Formula & Symmetry & System & Method & Remark & Result \\
\hline
AuAg4In & Cmmm & (100) surface, 8.2 Å film & r2SCAN+SOC & - & γ$_{surf}$ 0.97 J/m^2 \\
PtTi$_2$ScN(100) & #140 & thickness t = 5.7 Å & HSE06 hybrid DFT & doubtful: it includes the strain energy of another functional's geometry & γ$_{surf}$ 2.06 J/m^2 \\
RuNb$_2$(10$\bar{1}$0) & #164 & thickness t = 7.8 Å & r2SCAN meta-GGA & - & average DOS within approximately ±0.2 eV of the Fermi level 0.960 states/eV per atom \\
AgTbTe$_2$ & #113 & - & HSE06 hybrid DFT & not the ground state; doubtful & calculated VBM–CBM gap 1.47 eV \\
Zn$_2$HgCdS$_3$Se & #8 & - & GGA-PBEsol & - & average volume per atom 22.8 A^3/atom \\
Pt3Pd13 & Amm2 & neutral Pd vacancy (site 7 of 7), 32-atom cell & SOGGA11 & - & average DOS within approximately ±0.4 eV of the Fermi level 1.651 states/eV per atom \\
HgPb$_2$O$_2$Cl$_2$(010) & #12 & thickness t = 7.8 Å & r2SCAN meta-GGA & - & ionization potential (IP) 6.07 eV \\
BeNaP & #194 & neutral P vacancy defect, 54-atom supercell, elemental reference states & DFT-LDA & doubtful: it includes the strain energy of another functional's geometry & defect formation enthalpy ΔH$_f$ 4.64 eV \\
Al$_4$PdSi(11$\bar{2}$0) & #166 & thickness t = 4.2 Å & r2SCAN meta-GGA & - & workfunction 4.53 eV \\
PtNiCuAl3 & P3m1 & neutral Cu-on-Pt antisite, 36-atom cell & r2SCAN+SOC & - & average DOS within approximately ±0.4 eV of the Fermi level 0.253 states/eV per atom \\
Al$_2$Ga$_2$YLa & #164 & - & PET-MAD-S 1.6 (machine-learned potential) & - & elastic constant C$_{44}$ 51.53 GPa; Poisson's ratio ν$_H$ in the Hill approximation 0.234; polycrystalline P-wave velocity 5.018 km/s; transverse sound velocity v$_t$ of the polycrystalline aggregate 2.957 km/s; θ$_D$ from the mean sound velocity 344.8 K \\
RhSrKH$_6$(110) & #216 & thickness t = 5.4 Å & mBEEF & doubtful: it includes the strain energy of another functional's geometry & γ$_{surf}$ 0.37 J/m^2 \\
GaBP$_2$ & #6 & neutral Li interstitial, 24-atom supercell, elemental reference states & PET-OMat-S (machine-learned potential) & - & defect formation enthalpy ΔH$_f$ 0.41 eV \\
Al$_2$NiIr$_2$Ru$_3$ & #123 & - & HSE06 hybrid DFT & - & average DOS within approximately ±0.2 eV of the Fermi level 0.505 states/eV per atom \\
MoNbN(11$\bar{2}$0) & #156 & thickness t = 6.2 Å & GGA-PBEsol & - & workfunction 3.80 eV \\
Mo$_{15}$Nb & #221 & neutral Nb antisite on the Mo site (site 1 of 4), supercell size: 32 atoms & GGA-PBEsol & - & average DOS within approximately ±0.4 eV of the Fermi level 0.576 states/eV per atom \\
AlNbO$_4$ (aluminum niobate) & #15 & neutral H interstitial, 24-atom supercell, elemental reference states & r2SCAN meta-GGA & - & defect formation enthalpy ΔH$_f$ 0.96 eV \\
HfCu$_2$Sr$_2$Se$_5$(010) & #12 & thickness t = 4.0 Å & optPBE-vdW & - & conduction band minimum below the vacuum level 3.41 eV \\
HfNbPtS6 & P3m1 & neutral S vacancy (site 3 of 6), 36-atom cell, from the pure elements & PET-OMat-S (machine-learned potential) & doubtful: it includes the strain energy of another functional's geometry & defect formation enthalpy ΔH$_f$ 1.91 eV \\
Zn$_3$HgCd$_2$Se$_6$ & #8 & neutral Se vacancy defect (next to 2 Cd and 2 Zn), 36-atom supercell, elemental reference states & GGA-PBEsol & - & defect formation enthalpy ΔH$_f$ 2.56 eV \\
Cs2ZnSi & Cmcm & - & r2SCAN meta-GGA & - & average volume per atom 38.1 A^3/atom \\
D019 Mg3Y & P63/mmc & neutral H interstitial, 24-atom cell, Y-rich & GGA-PBEsol & - & defect formation enthalpy ΔH$_f$ -0.62 eV \\
InAl2As3 & Pmn21 & (100) surface, 6.2 Å film & rev-vdW-DF2 & - & conduction band minimum below the vacuum level 4.71 eV \\
Ru2Co & P-6m2 & - & BLYP & - & net spin moment 0.36 Bohr magnetons per atom \\
Mn$_2$TaHf & #123 & Sc atom occupying a Hf lattice site, substitution level 1/8 & r2SCAN meta-GGA & - & substitution energy E$_{sub}$ 0.68 eV \\
Ag$_4$AuBa$_5$(110) & #123 & thickness t = 5.6 Å & HSE06 hybrid DFT & doubtful & average DOS within approximately ±0.2 eV of the Fermi level 0.731 states/eV per atom \\
FeSbTe & #62 & - & GGA-PBEsol & not the ground state & average volume per atom 27.0 A^3/atom \\
Zn$_2$ScGe & #123 & neutral Sc antisite on the Ge site, supercell size: 32 atoms & WC & - & average DOS within approximately ±0.4 eV of the Fermi level 0.444 states/eV per atom \\
ScBiO3 & P21/c & (001) surface, 3.8 Å film & r2SCAN+rVV10 & - & conduction band minimum below the vacuum level 1.92 eV \\
Mo$_3$TiS$_4$Se$_2$Te$_2$ & #8 & - & rVV10 & - & average volume per atom 21.5 A^3/atom \\
Mo$_2$Nb(001) & #139 & thickness t = 9.5 Å & GGA-PBEsol & - & workfunction 3.97 eV \\
VTi$_2$Si$_2$ & #127 & Ge atom occupying a Si lattice site, substitution level 1/12 & GGA-PBEsol & - & substitution energy E$_{sub}$ 0.38 eV \\